Simulation summary

DFT (r2SCAN) run on MnZnS2 (space group P3m1), spins alternating (0001) planes finished: density = 3.670 g/cm³, mean distance to the nearest neighbour = 2.360 Å
DFT (r2SCAN) run on SrP (space group P63/mmc), started as NiAs type finished: density = 3.308 g/cm³, mean distance to the nearest neighbour = 3.129 Å, lattice constant a = 4.093 Å, lattice constant c = 8.205 Å, shortest distance from Sr to another atom = 3.129 Å
DFT (r2SCAN) run on monoclinic AlIn3N2Sb2 (space group Cm) finished: density = 5.961 g/cm³, mean distance to the nearest neighbour = 2.252 Å, lattice constant a = 15.53 Å, lattice constant b = 3.329 Å, lattice constant c = 7.618 Å, β of the conventional cell = 114.6 °
DFT (r2SCAN) run on Ba2Ga2O5 (space group Imma) finished: density = 6.294 g/cm³, mean distance to the nearest neighbour = 2.085 Å, lattice constant a = 5.778 Å, lattice constant b = 15.36 Å, lattice constant c = 5.877 Å, mean distance from the Ga site to its first shell of neighbours = 1.992 Å
hybrid DFT (HSE06) run on Mg2HgCdSe4 (space group P3m1) finished: density = 5.064 g/cm³, mean distance to the nearest neighbour = 2.604 Å, lattice constant a = 4.294 Å, lattice constant c = 13.91 Å, mean distance from the Se site to its 4 nearest neighbours = 2.624 Å
DFT (PBEsol) run on orthorhombic Ca10SeSTe8 (space group C222) finished: density = 3.575 g/cm³, mean distance to the nearest neighbour = 2.930 Å, lattice constant a = 7.665 Å, lattice constant b = 24.24 Å, lattice constant c = 7.663 Å, mean distance from the Ca site to its 4 nearest neighbours = 2.985 Å
DFT (r2SCAN) run on monoclinic ZnCuP2O7 (space group C2/c) finished: density = 4.234 g/cm³, mean distance to the nearest neighbour = 1.604 Å, lattice constant a = 9.533 Å, lattice constant b = 8.195 Å, lattice constant c = 6.704 Å, β of the conventional cell = 114.9 °
DFT (r2SCAN) run on tetragonal Na2KPO4 (space group I-42m) finished: density = 2.714 g/cm³, mean distance to the nearest neighbour = 1.887 Å, lattice constant a = 5.576 Å, lattice constant c = 7.085 Å, mean distance from the Na site to its 4 nearest neighbours = 2.273 Å
DFT (r2SCAN) run on monoclinic CuAg4Mo3 (space group P2/m) finished: density = 10.18 g/cm³, mean distance to the nearest neighbour = 2.610 Å, lattice constant a = 5.256 Å, lattice constant b = 2.645 Å, lattice constant c = 9.213 Å, β of the conventional cell = 94.28 °
hybrid DFT (HSE06) run on monoclinic Cu2ZrK2S4 (space group C2/m) finished: density = 3.738 g/cm³, mean distance to the nearest neighbour = 2.541 Å, lattice constant a = 13.97 Å, lattice constant b = 3.818 Å, lattice constant c = 7.485 Å, β of the conventional cell = 109.1 °
DFT (r2SCAN) run on rhombohedral Al4CdCaGe2 (space group R-3m) finished: density = 3.970 g/cm³, mean distance to the nearest neighbour = 2.654 Å, lattice constant a = 4.272 Å, lattice constant c = 32.22 Å, mean distance from the Cd site to its 8 nearest neighbours = 2.666 Å
DFT (r2SCAN) run on orthorhombic RhFeSrAs2 (space group F222), F222 configuration finished: density = 6.907 g/cm³, mean distance to the nearest neighbour = 2.510 Å, lattice constant a = 5.653 Å, lattice constant b = 11.95 Å, lattice constant c = 16.92 Å
DFT (r2SCAN) run on monoclinic MoLi2Na2O4 (space group C2/m) finished: density = 3.548 g/cm³, mean distance to the nearest neighbour = 2.028 Å, lattice constant a = 10.70 Å, lattice constant b = 3.196 Å, lattice constant c = 7.631 Å, β of the conventional cell = 128.0 °
rev-vdW-DF2 run on monoclinic Re2TaS3Se3 (space group Cm) finished: density = 8.400 g/cm³, mean distance to the nearest neighbour = 2.444 Å, lattice constant a = 12.83 Å, lattice constant b = 3.234 Å, lattice constant c = 9.827 Å, β of the conventional cell = 120.8 °
DFT (r2SCAN) run on Pd (space group Im-3m) finished: density = 11.70 g/cm³, mean distance to the nearest neighbour = 2.697 Å, lattice constant a = 3.114 Å, shortest distance from Pd to another atom = 2.697 Å [measured: Pd (Fm-3m): density 12 g/cm³ (near STP)]
DFT (r2SCAN) run on cubic RuBiK2O6 (space group Fm-3m) finished: density = 5.493 g/cm³, mean distance to the nearest neighbour = 2.144 Å, lattice constant a = 8.366 Å, mean distance from the Bi site to its 6 nearest neighbours = 2.296 Å
hybrid DFT (HSE06) run on Al2Hf2O7 (space group C2/m) finished: density = 6.358 g/cm³, mean distance to the nearest neighbour = 1.802 Å, lattice constant a = 7.511 Å, lattice constant b = 7.295 Å, lattice constant c = 5.239 Å, β of the conventional cell = 107.9 °
DFT (r2SCAN) run on tetragonal ZnPb4S3Se2 (space group I4mm) finished: density = 7.244 g/cm³, mean distance to the nearest neighbour = 2.664 Å, lattice constant a = 4.222 Å, lattice constant c = 29.54 Å, mean distance from the Zn site to its 6 nearest neighbours = 2.803 Å
DFT (r2SCAN) run on orthorhombic Rh3VZr2 (space group Immm) finished: density = 9.000 g/cm³, mean distance to the nearest neighbour = 2.621 Å, lattice constant a = 3.176 Å, lattice constant b = 4.328 Å, lattice constant c = 14.55 Å, mean distance from the V site to its 8 nearest neighbours = 2.601 Å
DFT (r2SCAN) run on trigonal SnAlV6 (space group P3) finished: density = 6.503 g/cm³, mean distance to the nearest neighbour = 2.476 Å, lattice constant a = 6.902 Å, lattice constant c = 8.381 Å
DFT (r2SCAN) run on Sr2FePtO6 (space group R-3) finished: density = 7.085 g/cm³, mean distance to the nearest neighbour = 2.100 Å, lattice constant a = 5.596 Å, lattice constant c = 13.54 Å, mean distance from the Sr site to its 3 nearest neighbours = 2.571 Å
DFT (PBEsol) run on monoclinic Pb2CN2Cl2 (space group C2/m) finished: density = 5.991 g/cm³, mean distance to the nearest neighbour = 2.087 Å, lattice constant a = 9.675 Å, lattice constant b = 4.107 Å, lattice constant c = 7.407 Å, β of the conventional cell = 98.30 °
DFT (PBEsol) run on tetragonal CdZnCa4 (space group P4/nmm) finished: density = 3.110 g/cm³, mean distance to the nearest neighbour = 3.193 Å, lattice constant a = 3.723 Å, lattice constant c = 26.05 Å, mean distance from the Ca site to its first shell of neighbours = 3.518 Å
DFT (PBEsol) run on NaDyO2 (space group R-3m) finished: density = 6.603 g/cm³, mean distance to the nearest neighbour = 2.338 Å, lattice constant a = 3.387 Å, lattice constant c = 16.52 Å, mean distance from the Na site to its 6 nearest neighbours = 2.515 Å